Simulation summary

- amorphous oxide of Ga and Zn in the atomic ratio 5:1, Zn atom (bonded to 5 O; to 4 O without the defect; 3.83 Å from the defect) at an O vacancy holding one H (charge -1; as H on metal; the missing O was bonded to 3 Ga; nearest metals Ga at 1.8 Å, Ga at 1.8 Å, Ga at 2.5 Å, Ga at 3.4 Å and Ga at 3.7 Å): LAK on r2SCAN geometries (remark: such values missed their lab check; a learned potential made the glass; metals trap two of the electrons) ⁶⁷Zn C_Q 18.6 MHz
- amorphous phase of In-Ga-Zn-O with 1:1:4 cation stoichiometry, Zn atom (bonded to 5 O; to 4 O without the defect; 2.55 Å from the defect) at interstitial H (charge -1; as a hydroxyl; nearest metals Zn at 2.3 Å, Zn at 2.5 Å, Zn at 2.5 Å, Zn at 2.6 Å and Zn at 2.9 Å): LAK on r2SCAN geometries (remark: such values missed their lab check; a learned potential made the glass; metals trap two of the electrons, and in HSE06 such forms are almost never as stable as charge +1; includes a lasting rearrangement of the glass) ⁶⁷Zn C_Q 18.8 MHz
- amorphous phase of In-Ga-Zn-O with 1:1:2 cation stoichiometry, Zn atom (bonded to 4 O; 3.67 Å from the defect) at an O vacancy (charge +2; the missing O was bonded to 1 Ga and 3 Zn; nearest metals Zn at 1.7 Å, Zn at 2.4 Å, Ga at 2.4 Å, Zn at 3.0 Å and Ga at 3.3 Å): HSE06 on r2SCAN geometries (remark: such values missed their lab check; a learned potential made the glass; includes a lasting rearrangement of the glass) ⁶⁷Zn C_Q -20.1 MHz
- amorphous oxide of In and Zn in the atomic ratio 1:1, Zn atom (bonded to 4 O; 3.57 Å from the defect) at an O vacancy holding one H (charge +1; as H on metal; the missing O was bonded to 2 In and 2 Zn; nearest metals Zn at 1.9 Å, In at 2.1 Å, In at 2.2 Å, Zn at 2.3 Å and Zn at 3.0 Å): r²SCAN (remark: such values missed their lab check; a learned potential made the glass) ⁶⁷Zn C_Q 21.2 MHz, asymmetry ηQ of the quadrupole coupling tensor 0.30
- amorphous oxide of Ga and Zn in the atomic ratio 1:1, Zn atom (bonded to 4 O; 3.16 Å from the defect) at interstitial H (charge -1; as a hydroxyl; nearest metals Zn at 2.2 Å, Zn at 2.3 Å, Zn at 2.4 Å, Zn at 2.5 Å and Zn at 2.8 Å): LAK on r2SCAN geometries (remark: such values missed their lab check; a learned potential made the glass; metals trap two of the electrons; includes a lasting rearrangement of the glass) ⁶⁷Zn C_Q -32.1 MHz
- amorphous oxide of Ga and Zn in the atomic ratio 1:5, Zn atom (bonded to 4 O; 3.93 Å from the defect) at interstitial H (charge -1; as a hydroxyl; nearest metals Zn at 2.5 Å, Zn at 2.5 Å, Zn at 2.6 Å, Zn at 2.6 Å and Zn at 2.9 Å): LAK on r2SCAN geometries (remark: such values missed their lab check; a learned potential made the glass; it may ionize in a larger cell; metals trap two of the electrons, and in HSE06 such forms are almost never as stable as charge +1; includes a lasting rearrangement of the glass) ⁶⁷Zn C_Q -14.8 MHz
- amorphous In-Ga-Zn oxide (In:Ga:Zn = 2:1:2), Zn atom (bonded to 4 O; 3.62 Å from the defect) at two interstitial H from a split H2 (charge 0; as one H on metal and a hydroxyl; the metals nearest to either H are Zn at 1.6 Å, In at 2.7 Å, In at 2.8 Å, Zn at 2.8 Å and In at 3.1 Å): HSE06 on r2SCAN geometries (remark: such values missed their lab check; a learned potential made the glass) ⁶⁷Zn C_Q -21.1 MHz
- amorphous phase of In-Ga-Zn-O with 10:1:1 cation stoichiometry, Zn atom (bonded to 4 O; 3.64 Å from the defect) at interstitial H (charge -1; as H on metal; nearest metals In at 1.9 Å, In at 2.0 Å, Zn at 2.5 Å, In at 3.0 Å and In at 3.6 Å): r²SCAN (remark: such values missed their lab check; a learned potential made the glass; usually not the lowest form at this charge) ⁶⁷Zn C_Q 21.6 MHz, asymmetry ηQ of the quadrupole coupling tensor 0.68
- amorphous oxide of Ga and Zn in the atomic ratio 2:1, Zn atom (bonded to 4 O; 3.87 Å from the defect) at interstitial H (charge +1; as a hydroxyl; nearest metals Ga at 2.4 Å, Zn at 2.5 Å, Ga at 2.5 Å, Ga at 2.6 Å and Zn at 3.3 Å): LAK on r2SCAN geometries (remark: such values missed their lab check; a learned potential made the glass) ⁶⁷Zn C_Q 18.4 MHz
- amorphous phase of In-Ga-Zn-O with 1:3:6 cation stoichiometry, Zn atom (neighbours O at 1.92, 1.92 and 2.07 Å; H at 1.68 Å; nearest metal Zn at 2.67 Å; 1.68 Å from the defect) at interstitial H (charge -1; as H on metal; nearest metals Zn at 1.7 Å, Zn at 1.7 Å, Zn at 3.1 Å, Zn at 3.1 Å and Zn at 3.3 Å): r²SCAN (remark: such values missed their lab check; a learned potential made the glass; usually not the lowest form at this charge; the sign means little, as η is near 1) ⁶⁷Zn C_Q -19.2 MHz, asymmetry ηQ of the quadrupole coupling tensor 0.95
- amorphous phase of In-Ga-Zn-O with 2:1:3 cation stoichiometry, Zn atom (bonded to 4 O at 1.92 to 2.06 Å), non-defective cell, melt-quench realization 7: LAK on r2SCAN geometries (remark: such values missed their lab check; a learned potential made the glass) ⁶⁷Zn C_Q 24.6 MHz
- amorphous In-Ga-Zn oxide (In:Ga:Zn = 5:1:3), Zn atom (bonded to 4 O; 3.86 Å from the defect) at interstitial H (charge +1; as a hydroxyl; nearest metals Zn at 2.4 Å, Ga at 2.4 Å, In at 2.4 Å, In at 2.5 Å and Zn at 2.6 Å): HSE06 on r2SCAN geometries (remark: such values missed their lab check; a learned potential made the glass; the sign means little, as η is near 1) ⁶⁷Zn C_Q -22.3 MHz